Crystal, Space group, Theory, Theoretical band gap [eV]
Sc2InAlO6, "R3, rhombohedral", HSE03, 4.93
Hf6O, "P-31m, trigonal", WC, 0.00